formula & system & theory & remark & result \\
\hline
OH-terminated amorphous HfO2 (6.7 OH nm⁻²) & reaction [C6H5O3P]H* + Hf(NMe2)4 → [C6H5O3P]Hf(NMe2)3* + HNMe2 (Hf(NMe2)4 = tetrakis(dimethylamido)hafnium) at a full inhibitor layer of phenylphosphonic acid (bound by PhPO3H2 + OH* → PC6H5O3* + H* + H2O; 3.3 per nm²), less one molecule per cell,, A = 1.19 nm², P = 10 Pa & transition-state theory on r2SCAN+rVV10 & not checked against measurements; an upper limit; one patch of a glass that a learned potential made; the reference layer relaxed to a lower form; with estimated vibrations & log10 of the reactive sticking probability at 250 °C 0.0 \\
bare TiN(100) & Mo(CO)6 adsorbed on a full inhibitor layer of 1-hexyne (bound by BuCCH → C6H9* + ½ H2; 5.6 per nm²), less one molecule per cell,, 1.78 nm² cell & transition-state theory on optB88-vdW//r2SCAN+rVV10 & not checked against measurements; with estimated vibrations & activation energy of non-dissociative desorption at 250 °C (Arrhenius) 0.68 eV; log10 of the rate coefficient for molecular desorption in s⁻¹ at 150 °C 8.3; log10 of the rate coefficient for molecular desorption in s⁻¹ at 250 °C 9.9; log10 of the rate coefficient for molecular desorption in s⁻¹ at 350 °C 10.9 \\